Relaxed structures from a DFT study of interstitial H near the interface of amorphous Al2O3 on amorphous SiO2

They can include metastable forms and reference structures, such as a clean host or a free molecule. Learned potentials proposed many of the starting structures, and made any amorphous part.

A periodic cell (Al52HO148Si35, charge +1), relaxed in r2SCAN:
236
Lattice="11 0 0 0 11 0 0 0 24.3453" pbc="T T T"
Al 2.376 8.423 0.027
Al 5.357 1.017 0.118
Al 2.478 2.896 0.124
O 2.876 6.337 0.2
Si 7.115 7.41 0.254
O 1.015 1.956 0.378
O 4.177 8.724 0.359
O 4.05 2.144 0.503
Si 8.901 5.162 0.457
Al 6.001 4.8 0.591
O 2.352 10.314 0.59
Al 0.839 0.221 0.76
Al 10.502 2.82 0.882
O 9.447 1.533 1.232
O 7.652 4.355 1.186
O 6.053 6.537 1.183
Al 9.85 7.76 1.21
O 8.09 8.311 1.241
Al 3.814 10.049 1.582
O 5.146 0.196 1.728
O 9.54 6.051 1.704
O 1.839 8.004 1.671
O 2.603 3.676 1.763
Al 2.365 6.331 1.922
O 5.42 4.083 2.072
Al 4.146 2.936 2.172
O 10.888 3.565 2.446
O 0.606 10.871 2.52
Al 8.492 1.281 2.607
O 10.511 8.519 2.593
Al 7.426 9.089 2.816
O 7.503 10.834 2.815
Al 5.416 6.771 2.909
Al 1.254 9.194 2.856
Al 7.11 4.109 3.023
O 1.19 5.558 2.991
O 5.832 8.442 2.99
O 7.061 2.27 3.127
Al 10.284 5.154 3.071
Al 1.505 3.7 3.187
O 3.667 6.456 3.173
O 3.055 9.873 3.157
Al 5.907 0.857 3.259
O 4.362 1.963 3.627
O 8.722 4.405 3.755
Al 0.275 0.859 3.932
O 6.3 5.58 3.931
O 9.58 1.401 4.021
O 1.542 2.049 4.009
O 8.406 8.357 4.077
Al 10.208 7.968 4.303
O 2.779 4.061 4.402
O 10.207 6.235 4.475
O 0.979 8.539 4.49
O 5.526 10.787 4.647
Al 2.982 5.754 4.737
Al 3.841 10.274 4.665
Al 3.114 2.343 4.995
Al 9.348 2.386 5.478
Al 9.133 5.129 5.46
O 0.226 10.866 5.452
O 2.985 0.531 5.592
O 10.66 3.546 5.601
O 3.53 8.791 5.605
Al 6.158 5.891 5.748
Al 7.765 8.15 5.723
O 4.34 5.684 5.823
O 7.926 6.36 5.965
Al 1.856 8.33 5.954
O 8.263 3.62 6.135
O 1.923 6.577 6.112
O 6.027 7.689 6.14
O 7.937 9.953 6.111
O 9.908 8.404 6.171
Al 6.473 10.976 6.179
Al 9.662 10.382 6.42
O 6.495 1.627 6.493
Al 1.583 0.151 6.563
O 9.485 1.169 6.746
O 3.406 2.993 6.706
Al 4.678 8.499 6.89
O 6.029 4.587 7.096
O 10.041 5.549 7.077
Al 6.984 3.1 7.163
O 5.558 9.969 7.231
Al 10.731 3.965 7.301
Al 4.257 4.553 7.27
O 1.673 9.523 7.344
Al 10.038 7.22 7.508
O 1.22 1.419 7.713
O 1.376 4.25 7.783
Al 1.804 5.946 7.822
O 10.039 10.348 8.197
Al 10.489 1.182 8.339
Al 2.401 2.824 8.27
O 3.485 5.89 8.331
O 9.966 2.915 8.536
O 0.56 7.114 8.456
O 3.968 8.748 8.533
O 8.764 7.865 8.608
O 7.116 2.991 8.959
O 4.109 3.63 8.99
Al 2.415 9.414 9.01
Al 5.669 9.61 8.971
Al 8.837 9.573 9.238
O 7.293 10.391 9.249
O 8.455 5.175 9.289
Al 7.584 6.779 9.416
O 6.191 7.906 9.583
O 5.044 0.164 9.652
H 9.299 5.466 9.673
Al 8.757 3.3 9.811
Al 5.679 3.639 9.804
O 1.828 2.732 9.971
O 2.462 10.882 9.97
Al 3.642 5.358 10.136
O 10.904 0.89 10.185
O 1.701 5.492 10.201
Al 6.661 0.748 10.345
O 5.607 5.322 10.316
Al 0.713 6.954 10.259
O 1.889 8.29 10.356
O 8.415 1.457 10.566
Al 1.612 1.231 10.861
O 9.309 9.916 10.866
O 10.048 3.956 10.988
Si 9.63 0.449 11.136
O 5.864 2.433 11.105
O 3.983 6.888 11.138
O 10.25 7.205 11.097
Al 4.064 10.864 11.083
O 7.708 6.806 11.17
Al 5.817 7.036 11.25
Al 1.376 3.961 11.277
O 3.292 4.177 11.646
Si 2.942 8.033 11.651
O 5.95 10.97 11.842
O 3.751 9.356 11.873
O 3.135 1.02 12.046
O 7.777 3.846 11.963
Si 9.013 7.084 12.132
O 0.922 2.281 12.278
Si 9.326 4.259 12.43
Si 6.491 3.029 12.524
O 9.94 0.714 12.685
O 0.894 4.952 12.662
O 1.972 7.406 12.762
O 6.006 7.847 12.8
O 9.235 5.742 13.007
O 5.418 4.036 13.2
Si 3.777 4.1 13.215
O 8.608 8.245 13.16
Si 6.19 0.298 13.417
O 6.926 1.769 13.44
Si 10.731 1.964 13.375
O 9.763 3.232 13.563
Si 1.663 6.005 13.584
Si 3.323 1.16 13.681
Si 7.106 8.466 13.803
O 3.271 2.75 13.971
O 3.132 5.37 13.993
O 4.744 0.524 14.092
O 6.988 10.085 14.071
O 2.225 0.278 14.449
O 0.714 6.43 14.791
O 0.094 1.574 14.878
O 7.037 7.783 15.258
Si 1.134 0.588 15.614
Si 0 6.519 16.225
O 0.426 10.267 16.155
O 9.819 5.426 16.434
O 10.34 7.981 16.455
O 1.854 1.343 16.813
Si 6.881 7.864 16.863
O 1.161 6.281 17.306
O 5.414 7.306 17.252
Si 10.729 9.32 17.269
O 7.116 9.434 17.319
O 7.822 6.739 17.542
O 8.157 1.214 17.588
O 1.722 3.744 17.7
Si 8.854 5.521 17.748
O 8.188 4.028 17.946
O 3.2 8.311 17.928
O 9.489 10.042 17.983
Si 7.993 10.617 18.067
Si 1.881 2.217 18.152
Si 1.886 5.238 18.283
O 3.445 5.684 18.29
Si 4.232 7.114 18.305
O 0.699 8.946 18.49
Si 8.01 2.537 18.587
O 3.311 1.991 18.878
O 9.768 6.05 18.984
Si 2.204 8.973 19.009
O 0.756 1.683 19.216
O 6.524 2.293 19.225
O 2.629 10.492 19.253
O 7.332 10.789 19.552
O 1.139 5.234 19.729
O 9.06 2.443 19.846
Si 3.344 0.757 19.932
O 4.738 7.274 19.855
Si 6.349 0.953 20.145
O 4.854 0.374 20.217
Si 10.687 5.733 20.281
O 2.343 8.092 20.36
Si 0.806 1.364 20.826
O 9.751 4.7 21.09
Si 3.678 7.513 21.066
O 2.393 1.182 21.204
Si 9.599 3.129 21.227
O 10.968 0.084 21.33
O 10.988 6.851 21.371
O 0.091 2.592 21.587
O 6.63 1.357 21.657
O 3.388 6.189 21.928
O 4.287 8.634 22.059
O 9.875 8.955 22.164
O 8.588 2.835 22.451
Si 10.993 7.861 22.611
Si 10.078 10.494 22.568
O 8.654 0.225 22.753
Si 7.713 1.528 22.823
O 1.494 8.376 22.919
O 2.48 4.066 23.245
Si 3.43 5.355 23.307
Si 5.051 9.155 23.347
O 5.134 10.726 23.369
O 6.456 8.357 23.513
O 4.957 4.891 23.613
O 8 6.221 23.908
O 10.784 10.479 24.009
O 10.493 7.306 24.052
O 6.876 1.768 24.186
O 10.006 4.184 24.259

A periodic cell (Al52HO148Si35, charge +1), relaxed in r2SCAN:
236
Lattice="11 0 0 0 11 0 0 0 24.3453" pbc="T T T"
Al 2.383 8.407 0.026
Al 5.355 1 0.12
Al 2.501 2.907 0.127
O 2.874 6.341 0.18
Si 7.13 7.414 0.234
O 4.187 8.704 0.344
O 1.047 1.953 0.371
Si 8.908 5.154 0.414
O 4.074 2.159 0.502
Al 6.007 4.809 0.575
O 2.37 10.293 0.594
Al 0.867 0.215 0.753
Al 10.522 2.811 0.849
O 7.66 4.348 1.147
O 9.455 1.534 1.194
O 6.073 6.54 1.166
Al 9.857 7.757 1.21
O 8.098 8.307 1.235
Al 3.83 10.012 1.593
O 5.137 0.189 1.729
O 9.546 6.038 1.659
O 1.861 7.993 1.681
O 2.638 3.708 1.758
Al 2.384 6.312 1.91
O 5.441 4.108 2.073
Al 4.173 2.949 2.168
O 10.918 3.549 2.41
O 0.61 10.865 2.507
Al 8.506 1.267 2.571
O 10.517 8.521 2.588
Al 7.419 9.091 2.811
O 7.496 10.835 2.782
Al 5.439 6.775 2.893
Al 1.254 9.191 2.854
Al 7.133 4.107 2.994
Al 10.32 5.149 3.004
O 1.203 5.545 2.969
O 5.813 8.459 2.952
O 7.083 2.271 3.106
Al 5.925 0.858 3.247
Al 1.525 3.686 3.185
O 3.694 6.437 3.154
O 3.063 9.869 3.168
O 4.409 1.987 3.626
O 8.757 4.373 3.72
Al 0.309 0.878 3.916
O 1.643 2.003 3.906
O 6.366 5.616 3.925
O 9.587 1.357 3.987
O 8.394 8.392 4.083
O 10.171 6.264 4.349
Al 10.197 7.995 4.315
O 2.771 4.067 4.431
O 0.965 8.577 4.506
Al 3.018 5.764 4.729
Al 3.854 10.29 4.668
O 5.542 10.819 4.665
Al 3.155 2.341 4.982
Al 9.394 2.379 5.421
O 10.859 3.319 5.449
Al 9.126 5.19 5.362
O 0.235 10.912 5.466
O 2.995 0.539 5.603
O 3.555 8.812 5.616
Al 6.205 5.953 5.742
O 4.383 5.731 5.804
Al 7.877 8.217 5.781
O 7.995 6.394 6.019
Al 1.868 8.348 5.95
O 8.375 3.655 6.117
O 1.969 6.6 6.079
O 7.974 10.04 6.111
Al 6.493 0.021 6.197
O 6.099 7.74 6.156
O 9.839 8.341 6.193
Al 9.689 10.443 6.439
Al 1.591 0.168 6.583
O 6.525 1.666 6.557
O 3.513 2.974 6.694
O 9.482 1.249 6.769
O 10.286 5.481 6.767
Al 4.724 8.535 6.887
O 6.072 4.609 7.019
Al 7.048 3.161 7.12
Al 10.962 3.922 7.058
Al 4.309 4.575 7.243
O 1.685 9.525 7.347
O 5.601 10.005 7.264
Al 9.83 6.963 7.577
O 1.259 1.462 7.72
O 1.529 4.245 7.711
Al 1.825 5.963 7.767
O 10.118 10.471 8.189
Al 10.504 1.298 8.346
Al 2.508 2.817 8.257
O 3.514 5.907 8.316
O 10.124 3.11 8.449
O 0.479 6.987 8.449
O 8.767 8.102 8.545
O 3.997 8.759 8.53
O 8.666 5.672 8.77
O 7.287 3.248 8.95
O 4.209 3.652 8.989
Al 2.433 9.407 8.999
Al 5.699 9.621 9
Al 8.926 9.706 9.223
Al 8.868 4.017 9.258
O 7.32 10.393 9.339
Al 7.712 6.993 9.404
O 6.211 7.931 9.641
O 5.051 0.124 9.737
Al 5.774 3.644 9.85
O 1.931 2.723 9.96
O 2.434 10.863 9.979
Al 3.706 5.365 10.103
O 10.831 1.016 10.192
O 1.761 5.451 10.213
Al 0.74 6.909 10.211
O 1.895 8.251 10.316
O 5.611 5.3 10.394
Al 6.666 0.64 10.532
Al 1.582 1.227 10.825
O 9.529 9.832 10.839
O 8.305 1.224 10.936
O 9.666 4.338 10.928
H 10.028 5.263 10.857
O 5.886 2.411 11.134
O 7.772 6.734 11.148
O 3.994 6.885 11.124
O 10.3 7.014 11.15
Al 4.022 10.827 11.134
Si 9.655 0.384 11.216
Al 5.843 6.984 11.235
Al 1.593 3.937 11.311
Si 2.922 7.993 11.64
O 3.351 4.151 11.721
O 3.676 9.329 11.927
O 5.81 10.914 11.963
O 3.076 0.982 12.087
O 0.925 2.358 12.199
Si 9.024 7.08 12.162
O 7.545 3.965 12.259
Si 6.375 2.946 12.638
Si 9.07 4.299 12.55
O 0.861 4.915 12.604
O 10.19 0.586 12.729
O 1.945 7.348 12.733
O 6.036 7.769 12.801
O 9.196 5.774 13.125
O 8.604 8.286 13.127
Si 10.793 1.969 13.331
Si 3.689 4.032 13.33
O 9.705 3.145 13.398
O 5.296 3.876 13.396
Si 6.082 0.236 13.528
O 6.841 1.688 13.535
Si 1.591 5.971 13.566
Si 3.222 1.098 13.727
Si 7.101 8.421 13.817
O 3.093 2.686 14.028
O 3.023 5.315 14.061
O 6.903 10.019 14.144
O 4.639 0.493 14.204
O 2.106 0.205 14.457
O 0.611 6.42 14.74
O 0.15 1.748 14.873
O 7.093 7.714 15.263
Si 1.051 0.63 15.622
Si 10.954 6.527 16.203
O 0.214 10.38 16.15
O 9.772 5.437 16.43
O 10.319 7.999 16.436
O 1.836 1.306 16.829
Si 6.874 7.839 16.862
O 5.393 7.293 17.209
O 1.137 6.275 17.256
Si 10.672 9.339 17.269
O 7.089 9.416 17.305
O 8.154 1.181 17.611
O 7.788 6.722 17.589
O 1.71 3.741 17.662
Si 8.834 5.511 17.766
O 3.205 8.33 17.904
O 8.191 4.006 17.959
Si 1.87 2.222 18.144
O 9.437 9.97 18.071
Si 7.957 10.586 18.091
Si 1.866 5.239 18.241
O 3.422 5.692 18.245
Si 4.218 7.115 18.274
O 0.717 8.978 18.426
Si 8.005 2.514 18.602
O 3.299 2.006 18.874
O 9.767 6.05 18.981
Si 2.208 8.992 18.984
O 0.741 1.717 19.217
O 6.516 2.28 19.232
O 2.621 10.51 19.248
O 7.277 10.762 19.562
O 1.133 5.236 19.695
O 4.724 7.263 19.824
Si 3.326 0.776 19.933
O 9.049 2.423 19.864
O 4.828 0.392 20.241
Si 6.328 0.949 20.161
Si 10.689 5.728 20.276
O 2.339 8.103 20.332
Si 0.791 1.375 20.822
Si 3.672 7.514 21.043
O 9.752 4.692 21.077
O 2.377 1.202 21.202
Si 9.583 3.125 21.239
O 10.966 0.076 21.29
O 0 6.838 21.371
O 0.068 2.58 21.612
O 6.626 1.348 21.668
O 3.38 6.188 21.904
O 4.303 8.624 22.034
O 9.892 8.954 22.15
O 8.56 2.848 22.457
Si 10.095 10.497 22.547
Si 0.01 7.863 22.604
O 8.673 0.232 22.735
Si 7.715 1.52 22.831
O 1.515 8.372 22.906
O 2.489 4.065 23.235
Si 3.431 5.36 23.287
Si 5.053 9.148 23.332
O 5.122 10.72 23.36
O 6.468 8.365 23.498
O 4.959 4.902 23.599
O 8.01 6.225 23.876
O 10.51 7.324 24.049
O 10.819 10.5 23.976
O 6.884 1.736 24.199
O 10.022 4.178 24.227

A periodic cell (Al52HO148Si35, charge +1), relaxed in r2SCAN:
236
Lattice="11 0 0 0 11 0 0 0 24.3453" pbc="T T T"
Al 2.379 8.402 0.03
Al 5.353 1.003 0.115
Al 2.49 2.905 0.121
O 2.872 6.341 0.186
Si 7.12 7.412 0.237
O 4.183 8.708 0.349
O 1.039 1.951 0.379
Si 8.898 5.15 0.414
O 4.066 2.157 0.494
Al 6.002 4.811 0.573
O 2.36 10.293 0.595
Al 0.855 0.211 0.759
Al 10.511 2.801 0.855
O 9.457 1.519 1.216
O 7.653 4.344 1.153
O 6.062 6.54 1.173
Al 9.848 7.752 1.215
O 8.088 8.303 1.24
Al 3.821 10.021 1.587
O 5.131 0.194 1.728
O 9.526 6.034 1.664
O 1.857 7.989 1.686
O 2.636 3.712 1.753
Al 2.376 6.308 1.915
O 5.435 4.108 2.072
Al 4.17 2.946 2.154
O 10.899 3.533 2.424
O 0.599 10.853 2.514
Al 8.503 1.256 2.59
O 10.513 8.513 2.593
Al 7.41 9.084 2.818
O 7.487 10.828 2.786
O 1.179 5.535 2.947
Al 5.427 6.77 2.9
Al 1.253 9.184 2.861
Al 7.123 4.101 2.992
Al 10.309 5.141 2.997
O 5.803 8.454 2.968
O 7.082 2.267 3.106
Al 5.922 0.86 3.243
Al 1.518 3.681 3.172
O 3.681 6.428 3.172
O 3.062 9.863 3.164
O 4.415 1.998 3.618
O 8.742 4.36 3.745
Al 0.311 0.88 3.917
O 1.664 1.984 3.863
O 6.363 5.613 3.93
O 9.573 1.328 4.02
O 8.387 8.385 4.089
O 10.157 6.258 4.339
Al 10.194 7.989 4.315
O 2.736 4.069 4.442
O 0.97 8.556 4.514
Al 3.865 10.273 4.659
O 5.545 10.829 4.668
Al 3.021 5.757 4.758
Al 3.155 2.334 4.959
O 10.922 3.216 5.423
Al 9.102 5.204 5.353
Al 9.415 2.336 5.463
O 0.24 10.911 5.473
O 3.005 0.531 5.581
O 3.557 8.801 5.611
Al 6.202 5.955 5.746
O 4.392 5.711 5.817
Al 7.877 8.221 5.792
O 7.99 6.394 6.03
Al 1.872 8.326 5.963
O 1.988 6.585 6.13
O 7.987 10.047 6.112
Al 6.507 0.03 6.196
O 8.482 3.651 6.195
O 6.097 7.742 6.157
O 9.841 8.34 6.185
Al 9.711 10.387 6.445
O 6.617 1.679 6.535
Al 1.62 0.145 6.566
O 3.524 2.954 6.668
O 10.307 5.479 6.724
O 9.526 1.241 6.851
Al 0.047 3.959 6.941
Al 4.726 8.546 6.888
O 6.096 4.588 7.005
Al 7.106 3.172 7.147
Al 4.331 4.543 7.243
O 1.695 9.516 7.346
O 5.602 10.018 7.256
Al 9.822 6.931 7.596
O 1.293 1.426 7.724
O 1.561 4.234 7.699
Al 1.854 5.961 7.851
O 10.152 10.386 8.192
Al 10.569 1.156 8.349
Al 2.56 2.795 8.252
O 3.554 5.856 8.346
O 10.293 3.15 8.53
O 0.46 6.966 8.457
O 8.743 8.104 8.512
O 3.995 8.764 8.523
O 8.684 5.685 8.739
O 7.348 3.274 8.96
O 4.228 3.559 8.962
Al 2.432 9.409 9.014
Al 5.702 9.622 8.998
H 0.027 3.254 9.189
Al 8.92 9.684 9.241
O 7.323 10.397 9.323
Al 8.882 4.091 9.41
Al 7.715 6.996 9.4
O 6.207 7.929 9.627
O 5.052 0.132 9.717
Al 5.791 3.632 9.836
O 1.808 2.769 9.919
O 2.424 10.891 9.967
Al 3.701 5.363 10.147
O 10.826 1.02 10.178
O 1.745 5.47 10.184
Al 0.677 6.905 10.24
O 1.893 8.233 10.3
O 5.594 5.284 10.375
Al 6.666 0.649 10.52
Al 1.582 1.252 10.845
O 9.508 9.865 10.847
O 8.293 1.239 10.921
O 9.8 4.15 10.887
O 5.901 2.405 11.109
O 7.765 6.726 11.132
O 3.997 6.885 11.132
Al 4.034 10.848 11.124
Si 9.636 0.409 11.222
Al 5.851 6.981 11.232
O 10.296 7.251 11.159
Al 1.519 3.984 11.322
Si 2.921 8.003 11.627
O 3.32 4.152 11.677
O 3.676 9.345 11.883
O 5.81 10.925 11.946
O 3.085 1.013 12.065
Si 9.041 7.079 12.141
O 0.931 2.376 12.206
O 7.604 3.975 12.175
Si 9.179 4.291 12.397
Si 6.439 2.975 12.594
O 0.891 4.965 12.633
O 10.189 0.62 12.721
O 1.968 7.391 12.755
O 6.014 7.782 12.788
O 9.254 5.755 13.042
O 8.577 8.26 13.13
Si 10.779 2.006 13.338
O 5.326 3.906 13.312
Si 3.718 4.056 13.283
O 9.715 3.189 13.409
Si 6.097 0.259 13.509
O 6.862 1.708 13.506
Si 1.634 6.01 13.585
Si 3.239 1.133 13.711
Si 7.086 8.423 13.806
O 3.125 2.721 14.004
O 3.084 5.349 14.024
O 6.903 10.031 14.122
O 4.653 0.521 14.182
O 2.121 0.24 14.439
O 0.681 6.438 14.784
O 0.15 1.756 14.874
O 7.052 7.73 15.26
Si 1.063 0.643 15.61
O 0.242 10.382 16.139
Si 10.973 6.537 16.221
O 9.792 5.446 16.434
O 10.328 8.008 16.438
O 1.849 1.317 16.82
Si 6.866 7.845 16.86
O 5.395 7.285 17.23
O 1.131 6.291 17.305
O 7.082 9.423 17.308
Si 10.679 9.355 17.259
O 8.142 1.194 17.602
O 7.801 6.736 17.574
O 1.697 3.744 17.674
Si 8.838 5.518 17.757
O 8.184 4.017 17.947
O 3.196 8.314 17.906
O 9.438 9.994 18.046
Si 1.866 2.221 18.141
Si 7.953 10.597 18.08
Si 1.861 5.237 18.266
O 3.421 5.681 18.27
Si 4.214 7.107 18.285
O 0.711 9 18.432
Si 7.999 2.527 18.59
O 3.293 2.013 18.88
O 9.757 6.041 18.991
Si 2.204 8.993 18.98
O 0.737 1.697 19.207
O 6.512 2.293 19.23
O 2.64 10.506 19.233
O 7.281 10.775 19.557
O 1.127 5.222 19.72
O 4.717 7.269 19.836
Si 3.326 0.775 19.929
O 9.044 2.437 19.854
O 4.83 0.401 20.242
Si 6.328 0.959 20.155
Si 10.681 5.724 20.284
O 2.328 8.111 20.336
Si 0.784 1.362 20.813
Si 3.659 7.519 21.047
O 9.747 4.694 21.099
O 2.368 1.185 21.198
Si 9.583 3.124 21.234
O 10.95 0.071 21.291
O 10.991 6.842 21.373
O 0.069 2.576 21.598
O 6.624 1.357 21.665
O 3.368 6.193 21.91
O 4.286 8.628 22.044
O 9.877 8.95 22.163
O 8.569 2.839 22.459
Si 10.082 10.494 22.55
Si 10.997 7.858 22.61
O 8.659 0.224 22.743
Si 7.711 1.519 22.828
O 1.5 8.367 22.918
O 2.478 4.068 23.235
Si 3.423 5.361 23.289
Si 5.046 9.148 23.334
O 5.123 10.72 23.362
O 6.459 8.361 23.5
O 4.951 4.901 23.6
O 7.992 6.217 23.879
O 10.809 10.5 23.979
O 10.495 7.311 24.054
O 6.88 1.743 24.197
O 10.014 4.172 24.238

A periodic cell (Al52HO148Si35, charge +1), relaxed in r2SCAN:
236
Lattice="11 0 0 0 11 0 0 0 24.3453" pbc="T T T"
Al 2.375 8.418 0.024
Al 5.363 1.006 0.117
Al 2.486 2.889 0.123
O 2.877 6.326 0.192
Si 7.124 7.4 0.252
O 4.177 8.714 0.348
O 1.023 1.951 0.381
O 4.054 2.133 0.503
Si 8.909 5.15 0.458
Al 6.007 4.787 0.586
O 2.354 10.303 0.596
Al 0.843 0.216 0.766
Al 10.51 2.812 0.888
O 9.46 1.524 1.242
O 7.659 4.346 1.187
O 6.061 6.523 1.175
Al 9.86 7.745 1.212
O 8.101 8.298 1.241
Al 3.823 10.034 1.581
O 5.154 0.184 1.725
O 9.553 6.035 1.706
O 1.839 7.991 1.666
O 2.61 3.67 1.762
Al 2.37 6.319 1.915
O 5.425 4.073 2.067
Al 4.153 2.925 2.173
O 10.898 3.562 2.45
O 0.609 10.866 2.527
Al 8.501 1.272 2.617
O 10.517 8.508 2.595
Al 7.437 9.078 2.817
O 7.514 10.823 2.82
Al 5.424 6.76 2.899
Al 1.259 9.187 2.852
Al 7.114 4.098 3.023
O 1.208 5.552 3.01
O 5.842 8.43 2.971
O 7.065 2.26 3.115
Al 10.284 5.141 3.084
Al 1.516 3.692 3.191
O 3.676 6.45 3.157
O 3.058 9.857 3.155
Al 5.914 0.844 3.262
O 4.37 1.949 3.626
O 8.723 4.387 3.772
Al 0.28 0.853 3.943
O 6.303 5.57 3.926
O 9.585 1.394 4.035
O 1.551 2.042 4.012
O 8.415 8.35 4.083
Al 10.216 7.963 4.31
O 2.797 4.051 4.4
O 10.205 6.229 4.475
O 0.984 8.546 4.491
O 5.527 10.742 4.625
Al 2.977 5.753 4.715
Al 3.839 10.261 4.664
Al 3.127 2.335 4.996
Al 9.35 2.381 5.494
Al 9.133 5.129 5.476
O 0.237 10.871 5.471
O 2.997 0.527 5.596
O 10.673 3.535 5.606
O 3.537 8.79 5.621
Al 6.154 5.89 5.741
Al 7.775 8.137 5.728
O 4.331 5.7 5.811
O 7.922 6.351 5.964
Al 1.861 8.336 5.955
O 1.918 6.579 6.09
O 6.031 7.692 6.131
O 7.957 9.939 6.115
Al 6.486 10.948 6.143
O 8.286 3.617 6.184
O 9.93 8.396 6.184
O 6.523 1.618 6.325
Al 9.677 10.375 6.439
Al 1.598 0.158 6.578
O 3.414 2.991 6.712
O 9.49 1.168 6.769
Al 4.697 8.504 6.903
Al 6.933 3.062 7.102
O 6.005 4.55 7.053
O 10.069 5.563 7.068
O 5.583 9.975 7.237
Al 10.745 3.981 7.298
Al 4.248 4.566 7.256
O 1.694 9.526 7.354
Al 10.065 7.221 7.536
O 1.233 1.429 7.729
O 1.39 4.263 7.792
Al 1.82 5.958 7.789
O 10.059 10.351 8.214
Al 10.499 1.189 8.345
Al 2.415 2.838 8.277
O 3.497 5.923 8.314
O 0.603 7.114 8.465
O 9.995 2.936 8.552
O 8.822 7.869 8.644
O 4.005 8.757 8.557
O 6.984 2.783 8.905
O 4.098 3.668 9
Al 2.446 9.425 9.014
Al 5.715 9.614 8.983
O 8.236 5.063 9.193
O 7.319 10.434 9.247
Al 8.846 9.579 9.255
Al 7.691 6.687 9.411
O 5.057 0.191 9.634
Al 8.631 3.39 9.596
O 6.273 7.891 9.575
Al 5.677 3.661 9.806
O 1.865 2.752 9.989
O 2.476 10.902 9.96
Al 3.679 5.409 10.126
O 10.906 0.922 10.188
O 1.751 5.496 10.235
Al 6.669 0.839 10.292
Al 0.763 6.967 10.261
O 5.569 5.32 10.366
O 1.911 8.318 10.372
O 8.421 1.547 10.579
H 9.866 5.004 10.599
Al 1.612 1.238 10.846
O 9.305 9.969 10.879
O 9.829 4.123 11.023
Si 9.615 0.508 11.133
O 4.009 6.938 11.124
O 10.305 7.177 11.131
Al 4.086 10.899 11.076
O 5.88 2.518 11.16
O 7.767 6.774 11.183
Al 5.863 7.038 11.213
Al 1.561 3.967 11.337
O 3.343 4.187 11.724
Si 2.973 8.067 11.665
O 5.95 0.032 11.818
O 3.763 9.401 11.891
O 3.115 1.037 12.044
Si 9.042 7.136 12.145
O 0.911 2.335 12.248
O 7.653 3.993 12.258
Si 6.422 3.044 12.637
Si 9.181 4.346 12.602
O 0.907 4.971 12.641
O 9.944 0.765 12.683
O 2.013 7.42 12.778
O 6.03 7.842 12.774
O 9.28 5.841 13.104
O 8.617 8.317 13.138
Si 3.728 4.088 13.323
Si 6.167 0.305 13.407
Si 10.75 1.998 13.368
O 5.345 3.979 13.388
O 6.915 1.761 13.487
O 9.789 3.268 13.571
Si 1.645 6.03 13.59
Si 3.282 1.145 13.684
Si 7.107 8.477 13.787
O 3.157 2.727 14.014
O 4.717 0.539 14.078
O 3.074 5.364 14.076
O 6.944 10.086 14.067
O 2.196 0.234 14.438
O 0.659 6.472 14.761
O 0.119 1.61 14.868
O 7.055 7.781 15.24
Si 1.121 0.585 15.61
Si 10.974 6.532 16.212
O 0.373 10.289 16.155
O 9.797 5.433 16.419
O 10.316 7.989 16.467
O 1.86 1.327 16.806
Si 6.877 7.866 16.844
O 5.403 7.316 17.223
O 1.152 6.272 17.268
Si 10.71 9.328 17.279
O 7.114 9.435 17.302
O 7.803 6.736 17.538
O 8.15 1.212 17.585
O 1.713 3.737 17.683
Si 8.84 5.523 17.742
O 8.182 4.027 17.939
O 3.193 8.313 17.917
O 9.477 10.038 18.013
Si 1.877 2.212 18.141
Si 7.981 10.616 18.065
Si 1.878 5.237 18.253
O 3.437 5.684 18.254
Si 4.226 7.113 18.282
O 0.7 8.95 18.483
Si 8.003 2.535 18.583
O 3.306 1.994 18.872
O 9.762 6.054 18.971
Si 2.205 8.975 19.004
O 0.751 1.68 19.206
O 6.518 2.294 19.222
O 2.629 10.494 19.247
O 7.312 10.786 19.546
O 1.135 5.247 19.702
O 9.055 2.442 19.839
O 4.734 7.259 19.833
Si 3.337 0.761 19.928
Si 6.34 0.955 20.144
O 4.845 0.382 20.222
Si 10.685 5.738 20.267
O 2.349 8.093 20.354
Si 0.798 1.361 20.817
O 9.755 4.7 21.074
Si 3.685 7.504 21.054
O 2.385 1.185 21.197
Si 9.594 3.131 21.219
O 10.967 0.077 21.32
O 10.987 6.854 21.36
O 0.083 2.587 21.58
O 6.631 1.354 21.654
O 3.393 6.181 21.92
O 4.308 8.622 22.044
O 9.875 8.953 22.169
O 8.579 2.845 22.442
Si 10.995 7.857 22.608
Si 10.083 10.494 22.566
O 8.664 0.235 22.75
Si 7.715 1.531 22.819
O 1.498 8.372 22.913
O 2.489 4.055 23.239
Si 3.436 5.347 23.299
Si 5.058 9.144 23.34
O 5.141 10.716 23.365
O 6.464 8.349 23.514
O 4.963 4.883 23.606
O 8.013 6.211 23.908
O 10.794 10.482 24.004
O 10.501 7.299 24.05
O 6.878 1.767 24.182
O 10.012 4.17 24.259
